{"formula": "carbon (C)", "sg": "Fd-3m", "case": "hafnium on a lattice site (Hf_C), charge +1, spin 1/2, about Cs symmetry, nucleus: C with 4 C at 1.49 to 1.58 Å and 1 Hf at 2.54 Å, 1.49 Å from the atom with the most spin, mean of 2 alike", "xc": "HSE06", "smallest-magnitude principal component of the carbon-13 HFC tensor [MHz]": -0.98, "middle principal component of the carbon-13 HFC tensor (ordered by magnitude) [MHz]": -9.40, "principal ¹³C hyperfine coupling constant of largest magnitude [MHz]": -10.6, "core polarisation term of the ¹³C isotropic HFCC [MHz]": -1.55}
{"formula": "4H-SiC", "sg": "P63mc", "case": "interstitial Ta, 4H polytype, charge +2, spin 1/2, about Cs symmetry, nucleus: C with 4 Si at 1.84 to 1.89 Å, 3.96 Å from the atom with the most spin, mean of 2 alike", "xc": "HSE06", "smallest-magnitude principal component of the carbon-13 HFC tensor [MHz]": 16.1, "middle principal component of the carbon-13 HFC tensor (ordered by magnitude) [MHz]": 16.2, "principal ¹³C hyperfine coupling constant of largest magnitude [MHz]": 20.3, "core polarisation term of the ¹³C isotropic HFCC [MHz]": -0.97}